## mercury tungstate [I4₁/a]
HSE06 results
E_f: -1.47 eV atom⁻¹
observed: HgWO4 (C2/c): formation enthalpy -937 kJ/mol (298 K)

## SrEuC₂O₆ [R3̄]
r2SCAN+rVV10 results
E_f: -2.41 eV atom⁻¹

## CuI [Fm-3m]
r2SCAN+D3 results
E_f: 0.05 eV atom⁻¹
observed: CuI (F-43m): formation enthalpy -0.352 eV/atom (298.15 K)

## KNaTeO₃·3H₂O [P31c]
r2SCAN+rVV10 results
E_f: -1.33 eV atom⁻¹

## CrOBr [Pmmn]
r2SCAN+rVV10 results
E_f: -1.80 eV atom⁻¹

## AlNiMgSc [C2/m]
r2SCAN results
E_f: -0.41 eV atom⁻¹

## Sn₄BaK [P3̄m1]
r2SCAN results
E_f: -0.46 eV atom⁻¹

## HgTlLi₃Se₃ [P222₁]
r2SCAN+rVV10 results
E_f: -0.90 eV atom⁻¹

## AlCr [Cmmm], non-spin-polarized
r2SCAN results
E_f: 0.10 eV atom⁻¹

## Hf₂LuCsO₆ [P3̄m1]
r2SCAN+rVV10 results
E_f: -3.44 eV atom⁻¹

## CoMoB [P6̄2m]
r2SCAN results
E_f: -0.30 eV atom⁻¹

## Pb₂Rh₃Ba [P6/mmm]
r2SCAN results
E_f: -0.28 eV atom⁻¹